First-principles data

We ran PBE on a two-dimensional (2D) nanosheet of WHfSe$_4$ and found that its WF is 5.53 eV.
When Ta$_4$VCN$_4$ (No. 8) is calculated with PBEsol, the average DOS within approximately ±0.2 eV of the Fermi level is 0.394 states/eV per atom.
We ran AM05+U on ZnFeC$_2$O$_6$ (No. 148) and found that its total magnetic moment per atom is 0.40 μ_B/atom.
When Fe$_6$PdNi (No. 123) (-1.5% (001) biaxial strain) is calculated with PET-OMat-S (machine-learned potential), the strain energy is 0.730 meV per atom and the average in-plane stress (σ$_{xx}$ + σ$_{yy}$)/2 (tensile > 0) is -0.655 GPa.